Calculated properties

With HSE06 on r2SCAN geometries, we obtain for an O atom (bonded to 1 In, 1 Ga and 2 Zn; 2.82 Å from the defect) at an O vacancy holding two H (charge +2; as one H on metal and a hydroxyl; the missing O was bonded to 2 In and 2 Zn; nearest metals Zn at 1.7 Å, Zn at 1.9 Å, In at 2.9 Å, In at 3.4 Å and Ga at 3.5 Å) in a-InGaZnO<sub>4</sub> obtained at a quenching rate of 270 K ps⁻¹ (remark: such values missed their lab check; a learned potential made the glass; includes a lasting rearrangement of the glass) a quadrupole coupling C_Q of ¹⁷O of 1.33 MHz.